When Ru2RhAl3 (P4/mmm) is calculated with HSE06 hybrid DFT, the electronic density of states near the Fermi level (within about 0.2 eV) is 0.308 states/eV per atom.
We ran r2SCAN meta-GGA on Ga3PBi2 (P4/mmm) and found that its electronic density of states near the Fermi level (within about 0.2 eV) is 0.429 states/eV per atom.
We ran DFT (PBEsol) on USn (R-3m) (remark: doubtful) and found that its electronic density of states near the Fermi level (within about 0.2 eV) is 2.130 states/eV per atom.
When BiSb3S3Te3 (Imm2) (pressurized to 6 GPa) is calculated with revTPSS, the electronic density of states near the Fermi level (within about 0.2 eV) is 0.469 states/eV per atom.
When CuMn2Al3 (P4/mmm) is calculated with WC, the electronic density of states near the Fermi level (within about 0.2 eV) is 0.502 states/eV per atom, the spin polarization ratio near the Fermi energy is -24.30 % and the largest local spin magnetic moment μ_spin is 2.128 μB.
When ZrSiGe2 (Pmm2) is calculated with TASK, the electronic density of states near the Fermi level (within about 0.2 eV) is 0.113 states/eV per atom.
When molybdenum disilicide (P4/mmm) (lattice fixed to that of FeSi2) is calculated with HSE06 hybrid DFT, the electronic density of states near the Fermi level (within about 0.2 eV) is 0.355 states/eV per atom and the average Fermi velocity is 6.065 10⁵ m/s.
When PtNb2Se6 (C2/m) (+1.6% biaxial strain parallel to (010)) is calculated with DFT-LDA, the electronic density of states near the Fermi level (within about 0.2 eV) is 0.207 states/eV per atom.
We ran r2SCAN meta-GGA on Rb2MnI6 (Fm-3m) (lattice fixed to that of K2MnI6) and found that its electronic density of states near the Fermi level (within about 0.2 eV) is 0.383 states/eV per atom, its spin polarization ratio near the Fermi energy is 26.50 % and its largest local spin magnetic moment μ_spin is 3.742 μB.
We ran r2SCAN meta-GGA on Gd2AgZn (P4/mmm) (-2% biaxial strain parallel to (001)) and found that its electronic density of states near the Fermi level (within about 0.2 eV) is 0.759 states/eV per atom, its average Fermi velocity is 3.353 10⁵ m/s, its spin polarization ratio near the Fermi energy is 18.92 %, its largest local spin magnetic moment μ_spin is 6.969 μB, its strain energy Es is 5.132 meV per atom and its average in-plane normal stress (+ tensile, − compressive) is -1.432 GPa.
We ran DFT (PBEsol) on MoCuAl2 (P4/mmm) (-1.2% biaxial strain parallel to (100)) and found that its electronic density of states near the Fermi level (within about 0.2 eV) is 0.636 states/eV per atom, its average Fermi velocity is 3.335 10⁵ m/s, its strain energy Es is 2.755 meV per atom and its average in-plane normal stress (+ tensile, − compressive) is -2.709 GPa.
We ran HSE06 hybrid DFT on Cr2Pt2AgAu3 (Fmmm) and found that its electronic density of states near the Fermi level (within about 0.2 eV) is 0.303 states/eV per atom, its spin polarization ratio near the Fermi energy is 58.66 %, its Voigt–Reuss–Hill shear modulus is 44.10 GPa, its Young's modulus (Voigt–Reuss–Hill average) is 120.4 GPa, its largest local spin magnetic moment μ_spin is 3.967 μB and its Poisson's ratio (Hill) is 0.365.
We ran DFT (PBEsol) on ErFeGa5 (P4/mmm) and found that its electronic density of states near the Fermi level (within about 0.2 eV) is 1.301 states/eV per atom, its spin polarization ratio near the Fermi energy is -67.03 % and its largest local spin magnetic moment μ_spin is 2.536 μB.
When PtAuAg2 (R-3m) (ε = +2.4% along [0001], all other strain components zero) is calculated with r2SCAN meta-GGA, the electronic density of states near the Fermi level (within about 0.2 eV) is 0.336 states/eV per atom, the average Fermi velocity is 9.992 10⁵ m/s and the uniaxial normal stress (compression negative) is 4.452 GPa.
When Mg4PdZn2 (R-3m) is calculated with BEEF-vdW, the electronic density of states near the Fermi level (within about 0.2 eV) is 0.325 states/eV per atom.
When CaAuAs (P-6m2) is calculated with AM05, the electronic density of states near the Fermi level (within about 0.2 eV) is 0.293 states/eV per atom and the average Fermi velocity is 4.550 10⁵ m/s.
When TaMo8 (I4/mmm) (+1.5% biaxial strain parallel to (100)) is calculated with r2SCAN meta-GGA, the electronic density of states near the Fermi level (within about 0.2 eV) is 0.524 states/eV per atom, the strain energy Es is 10.81 meV per atom and the average in-plane normal stress (+ tensile, − compressive) is 7.460 GPa.
When TiPt2S2Se4 (P-3m1) is calculated with LAK, the electronic density of states near the Fermi level (within about 0.2 eV) is 0.249 states/eV per atom.
We ran WC on PdAuIn (I4mm) (-2.25% uniaxial strain along [001]) and found that its electronic density of states near the Fermi level (within about 0.2 eV) is 0.372 states/eV per atom and its average Fermi velocity is 10.08 10⁵ m/s.
When Gd3Pd3AlGa2 (Amm2) (on the lattice of Gd3Ni3AlGa2) is calculated with r2SCAN meta-GGA, the electronic density of states near the Fermi level (within about 0.2 eV) is 0.600 states/eV per atom, the spin polarization ratio near the Fermi energy is 1.92 % and the largest local spin magnetic moment μ_spin is 6.875 μB.
When Co6CuAu (P2/m) is calculated with N12, the electronic density of states near the Fermi level (within about 0.2 eV) is 1.120 states/eV per atom, the spin polarization ratio near the Fermi energy is -73.73 % and the largest local spin magnetic moment μ_spin is 1.592 μB.
When MgZr2Mo (P4/mmm) (uniaxial strain ∥ [001]: +1.5%) is calculated with DFT-LDA, the electronic density of states near the Fermi level (within about 0.2 eV) is 1.010 states/eV per atom and the average Fermi velocity is 3.037 10⁵ m/s.
We ran HSE06 hybrid DFT on Au8Ag (I4/mmm) (uniaxial strain ∥ [110]: -0.5%) and found that its electronic density of states near the Fermi level (within about 0.2 eV) is 0.233 states/eV per atom.
We ran DFT (PBEsol) on Ag9Au (P4/m) and found that its electronic density of states near the Fermi level (within about 0.2 eV) is 0.256 states/eV per atom.
We ran TASK on tungsten dioxide (I41/amd) and found that its electronic density of states near the Fermi level (within about 0.2 eV) is 0.264 states/eV per atom.
We ran DFT (PBEsol) on TiIr3SiGe (P-6m2) (lattice fixed to that of TiNi3SiGe) and found that its electronic density of states near the Fermi level (within about 0.2 eV) is 0.799 states/eV per atom.
We ran r2SCAN+SOC on RhAgCu2 (Pmm2) and found that its electronic density of states near the Fermi level (within about 0.2 eV) is 0.665 states/eV per atom.
We ran r2SCAN-L on Ta4Mo3 (I4/mmm) (ε = +2% along [100], all other strain components zero) and found that its electronic density of states near the Fermi level (within about 0.2 eV) is 0.906 states/eV per atom, its strain energy Es is 6.230 meV per atom and its uniaxial normal stress (compression negative) is 6.386 GPa.
We ran r2SCAN meta-GGA on Y2Mn2Ga2B (C2/m) (-1% biaxial strain parallel to (100)) and found that its electronic density of states near the Fermi level (within about 0.2 eV) is 0.561 states/eV per atom, its strain energy Es is 2.232 meV per atom and its average in-plane normal stress (+ tensile, − compressive) is -2.197 GPa.
When FeAlSi2 (Cmcm) is calculated with revTPSS, the electronic density of states near the Fermi level (within about 0.2 eV) is 0.357 states/eV per atom.
When ZrIrCuIn (F-43m) is calculated with r2SCAN meta-GGA, the electronic density of states near the Fermi level (within about 0.2 eV) is 0.661 states/eV per atom, the average Fermi velocity is 3.954 10⁵ m/s, the Voigt–Reuss–Hill shear modulus is 43.51 GPa, the Young's modulus (Voigt–Reuss–Hill average) is 120.0 GPa, the elastic stiffness constant C11 is 192.8 GPa and the elastic stiffness constant C12 is 152.1 GPa.
When Au6In2Ge (C2/m) (lattice fixed to that of Au6In2Ag) is calculated with SG4, the electronic density of states near the Fermi level (within about 0.2 eV) is 0.353 states/eV per atom.